triclinic C4H20Cl6Ir2O6 [P-1], -0.8% biaxial strain in the (001) plane by r²SCAN+D3(BJ)-ATM → energy difference ΔE with respect to the unstrained lattice 0.135 meV atom⁻¹, average in-plane normal stress (+ tensile, − compressive) -0.237 GPa
orthorhombic Ti2Co3NiSi4 [C222] by HSE06 → density of electronic states g(E) within roughly 0.2 eV on either side of the Fermi level 0.372 states/eV per atom
orthorhombic CsRbAgBi [Ama2] by r2SCAN → electron effective mass 0.20 mₑ
monoclinic FeNO4 [C2] by r2SCAN → maximum site-projected spin moment 3.964 μ_B
La3CuPbS7 [P63] by r2SCAN → electron effective mass 0.70 mₑ
cubic ordered Sn0.5Si0.5C2P4 [P-43m] by r2SCAN → calculated density 0.880 g/cm3, average nearest-neighbour interatomic distance 1.729 Å, unit-cell edge length a 9.418 Å, mean first-shell distance at the P site 1.609 Å
HfZrTiN2 [Cm] by PBEsol → density of electronic states g(E) within roughly 0.2 eV on either side of the Fermi level 0.445 states/eV per atom
orthorhombic Ir2PtNiSi4 [Amm2] by PBEsol → E_f -0.62 eV atom⁻¹